Calculated properties

Rh5InAl4 (P4/mmm) / r²SCAN / reflectance at a wavelength of 450 nm: 44 % / reflectance at a wavelength of 550 nm: 48 % / reflectance at a wavelength of 633 nm: 51 % / reflectance at a wavelength of 650 nm: 52 %
RuLa3 (Pnma) / r²SCAN / incompressibility: 38 GPa
LaY3Al4 (P4/mmm) / r²SCAN / CIELAB lightness L*: 83 / CIE 1976 a* coordinate: 2 / CIE b*: 0.00 / C*ab: 2
Mn2CaF10 (C2) / r2SCAN+U / density: 3.01 g/cm^3